First-principles data

Task: estimate the r²SCAN result for a free-standing 1.65 nm diameter [110] nanowire of MoSi2 in I4/mmm (72 atoms per repeat, as Mo24Si48, 300 K, current along the wire, by projection on atomic spheres) (remark: the k-mesh may miscount a channel).
Answer: share of the ballistic conductance (on the undercoordinated atoms) 78.0 %